Compound, Symmetry, Theory, Volume [Å³ per atom]
KSbCl2F2, C2/c, r2SCAN+rVV10, 25.8